Computed values

formula, space group, theory, remark, formation energy from the elements [eV atom⁻¹]
Ga3AlAs3P, R3m, DFT-LDA, doubtful: it includes the strain energy of another functional's geometry, -0.37